{"compound": "TlBaBiTeO6", "space_group": "P4/nmm", "method": "r2SCAN+rVV10", "volume [Å³/atom]": 15.2}
{"compound": "Nb9O", "space_group": "Im-3m", "method": "DFT (r2SCAN)", "volume [Å³/atom]": 16.9}